Calculated properties

r2SCAN run on TiNb5C6 in C2/m, dilute Hf solute finished: Hf solution enthalpy = -2.15 eV, heat of solution of hafnium at its solubility limit = 0.08 eV, Hf-induced volume change per dopant atom = 2.2 Å³